First-principles data

[scalar-relativistic Hartree-Fock] isolated Br⁰–Hg⁰ atom pair, lowest potential curve found, separated-atom asymptote set to zero (remark: not checked against measurements): pair interaction energy at an interatomic distance of 1.4 Å = 42.21 eV, pair interaction energy at an interatomic distance of 1.5 Å = 27.72 eV, pair interaction energy at an interatomic distance of 1.6 Å = 18.04 eV, pair interaction energy at an interatomic distance of 1.8 Å = 7.169 eV, pair interaction energy at an interatomic distance of 2 Å = 2.319 eV, pair interaction energy at an interatomic distance of 2.2 Å = 0.289 eV
[scalar-relativistic Hartree-Fock] isolated Si⁰–Br⁰ atom pair, lowest potential curve found, separated-atom asymptote set to zero (remark: not checked against measurements): pair interaction energy at an interatomic distance of 1.8 Å = 0.011 eV, pair interaction energy at an interatomic distance of 2 Å = -2.001 eV
[scalar-relativistic CCSD(T)] an isolated pair of neutral Ar and Te atoms, lowest electronic state found, relative to the separate atoms (remark: not checked against measurements): pair interaction energy at an interatomic distance of 1.5 Å = 25.39 eV, pair interaction energy at an interatomic distance of 1.6 Å = 17.20 eV, pair interaction energy at an interatomic distance of 1.8 Å = 8.027 eV, pair interaction energy at an interatomic distance of 2 Å = 3.947 eV, pair interaction energy at an interatomic distance of 2.2 Å = 2.171 eV, pair interaction energy at an interatomic distance of 2.4 Å = 1.432 eV
[scalar-relativistic r2SCAN] isolated La⁰–Hf⁰ atom pair, lowest potential curve found, separated-atom asymptote set to zero (remark: not checked against measurements): pair interaction energy at an interatomic distance of 0.9 Å = 472.8 eV, pair interaction energy at an interatomic distance of 1 Å = 298.2 eV
[scalar-relativistic ωB97M-V] isolated Cl⁰–Mn⁰ atom pair, lowest potential curve found, separated-atom asymptote set to zero (remark: not checked against measurements): pair interaction energy at an interatomic distance of 0.2 Å = 8144.9 eV, pair interaction energy at an interatomic distance of 0.25 Å = 5158.7 eV, pair interaction energy at an interatomic distance of 0.3 Å = 3377.4 eV, pair interaction energy at an interatomic distance of 0.35 Å = 2298.0 eV, pair interaction energy at an interatomic distance of 0.4 Å = 1607.6 eV, pair interaction energy at an interatomic distance of 0.45 Å = 1152.9 eV
[scalar-relativistic ωB97M-V] isolated Ca⁰–Ba⁰ atom pair, lowest potential curve found, separated-atom asymptote set to zero (remark: not checked against measurements): pair interaction energy at an interatomic distance of 2.2 Å = 4.352 eV, pair interaction energy at an interatomic distance of 2.4 Å = 2.763 eV, pair interaction energy at an interatomic distance of 2.6 Å = 1.962 eV, pair interaction energy at an interatomic distance of 2.8 Å = 1.534 eV, pair interaction energy at an interatomic distance of 3 Å = 1.315 eV, pair interaction energy at an interatomic distance of 3.25 Å = 0.982 eV
[scalar-relativistic r2SCAN] isolated Mg⁰–W⁰ atom pair, lowest potential curve found, separated-atom asymptote set to zero (remark: not checked against measurements; lacks spin-orbit coupling, which matters here): pair interaction energy at an interatomic distance of 0.9 Å = 164.9 eV, pair interaction energy at an interatomic distance of 1 Å = 108.6 eV, pair interaction energy at an interatomic distance of 1.1 Å = 72.04 eV, pair interaction energy at an interatomic distance of 1.2 Å = 47.53 eV, pair interaction energy at an interatomic distance of 1.3 Å = 31.63 eV, pair interaction energy at an interatomic distance of 1.4 Å = 21.55 eV
[scalar-relativistic PBE0] an isolated pair of neutral F and Ar atoms, lowest electronic state found, relative to the separate atoms (remark: not checked against measurements): pair interaction energy at an interatomic distance of 2.4 Å = -0.003 eV
[scalar-relativistic PBE0] an isolated pair of neutral Si and Ba atoms, lowest electronic state found, relative to the separate atoms (remark: not checked against measurements): pair interaction energy at an interatomic distance of 1.2 Å = 73.67 eV, pair interaction energy at an interatomic distance of 1.3 Å = 50.21 eV, pair interaction energy at an interatomic distance of 1.4 Å = 33.68 eV, pair interaction energy at an interatomic distance of 1.5 Å = 22.24 eV, pair interaction energy at an interatomic distance of 1.6 Å = 14.43 eV, pair interaction energy at an interatomic distance of 1.8 Å = 5.561 eV
[scalar-relativistic CCSD(T)] an isolated pair of neutral W and Bi atoms, lowest electronic state found, relative to the separate atoms (remark: not checked against measurements; lacks spin-orbit coupling, which matters here): pair interaction energy at an interatomic distance of 1.2 Å = 152.9 eV, pair interaction energy at an interatomic distance of 1.3 Å = 101.7 eV, pair interaction energy at an interatomic distance of 1.4 Å = 67.56 eV, pair interaction energy at an interatomic distance of 1.6 Å = 29.31 eV, pair interaction energy at an interatomic distance of 1.8 Å = 11.09 eV, pair interaction energy at an interatomic distance of 2 Å = 2.632 eV
[scalar-relativistic CCSD(T)] an isolated pair of neutral B and Ta atoms, lowest electronic state found, relative to the separate atoms (remark: not checked against measurements; lacks spin-orbit coupling, which matters here; less sure, as one determinant describes the pair poorly): pair interaction energy at an interatomic distance of 1.3 Å = 7.428 eV, pair interaction energy at an interatomic distance of 1.4 Å = 3.251 eV
[scalar-relativistic r2SCAN] isolated V⁰–Co⁰ atom pair, lowest potential curve found, separated-atom asymptote set to zero (remark: not checked against measurements): pair interaction energy at an interatomic distance of 0.2 Å = 11396.7 eV, pair interaction energy at an interatomic distance of 0.25 Å = 6921.9 eV, pair interaction energy at an interatomic distance of 0.3 Å = 4431.5 eV, pair interaction energy at an interatomic distance of 0.35 Å = 2991.5 eV, pair interaction energy at an interatomic distance of 0.4 Å = 2115.1 eV, pair interaction energy at an interatomic distance of 0.45 Å = 1534.2 eV
[scalar-relativistic Hartree-Fock] isolated K⁰–Kr⁰ atom pair, lowest potential curve found, separated-atom asymptote set to zero (remark: not checked against measurements): pair interaction energy at an interatomic distance of 3.25 Å = 0.213 eV, pair interaction energy at an interatomic distance of 3.5 Å = 0.144 eV
[scalar-relativistic r2SCAN] isolated Cl⁰–Pd⁰ atom pair, lowest potential curve found, separated-atom asymptote set to zero (remark: not checked against measurements): pair interaction energy at an interatomic distance of 1.2 Å = 40.51 eV, pair interaction energy at an interatomic distance of 1.3 Å = 24.85 eV, pair interaction energy at an interatomic distance of 1.4 Å = 14.68 eV, pair interaction energy at an interatomic distance of 1.5 Å = 7.994 eV, pair interaction energy at an interatomic distance of 1.6 Å = 3.627 eV, pair interaction energy at an interatomic distance of 1.8 Å = -0.951 eV
[scalar-relativistic LDA] isolated N⁰–Bi⁰ atom pair, lowest potential curve found, separated-atom asymptote set to zero (remark: not checked against measurements): pair interaction energy at an interatomic distance of 0.5 Å = 945.8 eV, pair interaction energy at an interatomic distance of 0.6 Å = 532.6 eV, pair interaction energy at an interatomic distance of 0.7 Å = 312.3 eV
[scalar-relativistic Hartree-Fock] isolated H⁰–Mn⁰ atom pair, lowest potential curve found, separated-atom asymptote set to zero (remark: not checked against measurements): pair interaction energy at an interatomic distance of 0.05 Å = 5049.8 eV, pair interaction energy at an interatomic distance of 0.07 Å = 3206.0 eV, pair interaction energy at an interatomic distance of 0.1 Å = 1904.9 eV, pair interaction energy at an interatomic distance of 0.125 Å = 1348.3 eV, pair interaction energy at an interatomic distance of 0.15 Å = 1004.8 eV, pair interaction energy at an interatomic distance of 0.2 Å = 610.8 eV